First-principles data

## 2H-molybdenum(IV) sulfide, Cl–Re defect pair (Cl_S–Re_Mo), 2H phase, at the experimental lattice parameters, q = 0
r2SCAN meta-GGA results
remark: such values missed their lab check, which had only other elements
initial-state S 2p core-level binding energy shift relative to the pristine crystal, averaged over 2 atoms at 2.5 Å from the defect center (lower value of 2 inequivalent site types at that distance): 0.09 eV
initial-state S 2p core-level shift (CLS, binding-energy scale) from pristine bulk for one atom in the shell 2.5 Å from the defect center, higher in value of the shell's 2 site classes: 0.19 eV
average change in molybdenum 3d binding energy from its perfect-crystal value for 2 atoms 2.5 Å from the defect center (initial-state approximation): 0.14 eV
average change in molybdenum 3d binding energy from its perfect-crystal value for 2 atoms 3.4 Å from the defect center (initial-state approximation): 0.01 eV
average change in sulfur 2p binding energy from its perfect-crystal value for 2 atoms 3.6 Å from the defect center (initial-state approximation): 0.08 eV
average change in sulfur 2p binding energy from its perfect-crystal value for 2 atoms 4.0 Å from the defect center (initial-state approximation): 0.05 eV